DFT results

According to HSE06 + spin-orbit coupling, conduction-band electrons in Y2Zr8O19 (space group P-4m2) has a highest power factor over relaxation time (300 K) of 2.3 ×10¹⁰ W/(m K² s), a highest power factor over relaxation time (600 K) of 5.2 ×10¹⁰ W/(m K² s) and a highest power factor over relaxation time (900 K) of 9.4 ×10¹⁰ W/(m K² s).